First-principles data

[SevenNet-l3i5 (machine-learned potential)] Ge3SSeTe (space group P3m1) (remark: doubtful: it relaxed to a cell whose proportions differ from the given one's by over 8%): elastic tensor component C11 = 72.99 GPa, elastic tensor component C12 = 27.94 GPa, elastic tensor component C13 = 18.82 GPa, elastic tensor component C33 = 18.69 GPa, elastic tensor component C44 = 0.74 GPa
[PBE+D3(BJ)] Sn3ZnO4 (space group I4mm) (remark: doubtful: the cell is unstable against strain in DFT): elastic tensor component C11 = 162.3 GPa, elastic tensor component C12 = -0.89 GPa, elastic tensor component C13 = 9.56 GPa, elastic tensor component C33 = 35.58 GPa, elastic tensor component C44 = 5.32 GPa
[LDA] SnO2 (space group P3121): elastic tensor component C11 = 25.36 GPa, elastic tensor component C12 = 21.09 GPa, elastic tensor component C13 = 13.41 GPa, elastic tensor component C33 = 54.09 GPa, elastic tensor component C44 = 2.66 GPa
[PET-MAD-S 1.6 (machine-learned potential)] AgBr (space group F-43m): elastic tensor component C11 = 29.94 GPa, elastic tensor component C12 = 31.62 GPa, elastic tensor component C44 = 0.34 GPa